According to GGA-PBEsol, the (0001) surface of Li2AuP (P63/mmc) (11.7 Å film) has a density of electronic states g(E) within roughly 0.2 eV on either side of the Fermi level of 0.081 states/eV per atom.
According to DFT-LDA, a (11-20) slab of NiAl (#166) (t_film = 5.5 Å) (remark: doubtful) has a density of electronic states g(E) within roughly 0.2 eV on either side of the Fermi level of 0.575 states/eV per atom.
According to DFT-LDA, TiN has a density of electronic states g(E) within roughly 0.2 eV on either side of the Fermi level of 0.393 states/eV per atom and a mean Fermi velocity ⟨v_F⟩ of 7.457 10⁵ m/s.
According to DFT-LDA, a (110) slab of PtNiSi2 (#26) (t_film = 8.8 Å) has a density of electronic states g(E) within roughly 0.2 eV on either side of the Fermi level of 0.360 states/eV per atom.
At the GGA-PBE level, a (010) slab of ordered Pt2Ge0.5Si0.5 (#12) (t_film = 8.0 Å) shows a density of electronic states g(E) within roughly 0.2 eV on either side of the Fermi level of 0.522 states/eV per atom.
According to r²SCAN, a (11-20) slab of WMo2C3 (#187) (t_film = 8.6 Å) has a density of electronic states g(E) within roughly 0.2 eV on either side of the Fermi level of 0.383 states/eV per atom.
At the GGA-PBEsol level, a (110) slab of Nb2CN (#123) (t_film = 6.6 Å) shows a density of electronic states g(E) within roughly 0.2 eV on either side of the Fermi level of 0.541 states/eV per atom.
At the GGA-PBEsol level, the (100) surface of NbTi (Cmmm) (8.1 Å film) shows a density of electronic states g(E) within roughly 0.2 eV on either side of the Fermi level of 1.313 states/eV per atom.
According to GGA-PBEsol, a (100) slab of Zr4AgCu (#12) (t_film = 17.1 Å) has a density of electronic states g(E) within roughly 0.2 eV on either side of the Fermi level of 1.067 states/eV per atom.
According to GGA-PBEsol, the (100) surface of GaPb2Sn2 (P2/c) (12.2 Å film) has a density of electronic states g(E) within roughly 0.2 eV on either side of the Fermi level of 0.440 states/eV per atom.
At the GGA-PBE level, a (100)-oriented film of PdNiGeSi (film thickness ~8 Å, plane indexed on the ordered lattice, Ta replacing the outermost Ge atoms) shows a density of electronic states g(E) within roughly 0.2 eV on either side of the Fermi level of 0.526 states/eV per atom.
According to GGA-PBEsol, a (110) slab of B2 HfCo (t_film = 8.8 Å) (remark: doubtful) has a density of electronic states g(E) within roughly 0.2 eV on either side of the Fermi level of 0.677 states/eV per atom and a highest spin moment of any atom of 0.000 Bohr magnetons.